Relaxed structures from a DFT study of the gas-phase protolysis Ta(CH3O)2Br3 + CH3OH → Ta(CH3O)3Br2 + HBr

They can include metastable forms and fragments. Learned potentials proposed many of the starting structures.

A free molecule (3 Br, 2 C, 6 H, 2 O and 1 Ta atoms, singlet), relaxed in ωB97X-D3(BJ):
14
pbc="F F F"
Ta 0.025 -0.238 -0.495
Br -1.999 -1.462 -1.12
Br 0.235 0.955 1.677
Br 1.846 -0.245 -2.12
C 1.143 -2.457 1.527
H 1.186 -1.815 2.422
H 0.444 -3.29 1.705
H 2.146 -2.862 1.317
O 0.704 -1.703 0.432
C -1.166 2.679 -1.067
H -2.242 2.678 -1.306
H -1.016 3.086 -0.053
H -0.631 3.305 -1.798
O -0.674 1.37 -1.122

A free molecule (2 Br, 3 C, 9 H, 3 O and 1 Ta atoms, singlet), relaxed in ωB97X-D3(BJ):
18
pbc="F F F"
Ta -0.074 -0.192 0.199
Br -2.152 0.915 1.027
Br -0.016 -2.194 -1.291
C -0.951 -2.386 2.295
H -1.067 -3.254 1.624
H -0.413 -2.698 3.204
H -1.948 -2.006 2.574
O -0.228 -1.379 1.641
C 2.416 1.561 0.172
H 3.402 1.11 -0.022
H 2.526 2.363 0.917
H 2.008 1.976 -0.763
O 1.551 0.564 0.695
C -1.042 1.137 -2.501
H -1.161 0.232 -3.121
H -2.037 1.498 -2.191
H -0.54 1.919 -3.093
O -0.275 0.834 -1.367

The reactants' complex (3 Br, 3 C, 10 H, 3 O and 1 Ta atoms, singlet), relaxed in ωB97X-D3(BJ):
20
pbc="F F F"
Ta -0.382 0.232 0.192
Br -0.939 -2.237 0.606
Br 0.901 2.346 -0.177
Br 0.046 0.396 2.692
C -0.031 -1.039 -2.659
H -0.563 -0.755 -3.58
H -0.283 -2.08 -2.392
H 1.056 -0.956 -2.822
O -0.424 -0.192 -1.612
C -3.07 1.503 1.186
H -2.756 1.478 2.241
H -3.237 2.542 0.868
H -3.994 0.921 1.053
O -2.057 0.94 0.382
C 2.916 -0.269 0.74
H 3.693 -1.035 0.602
H 3.18 0.641 0.191
H 2.776 -0.034 1.804
O 1.68 -0.755 0.175
H 1.486 -1.646 0.509
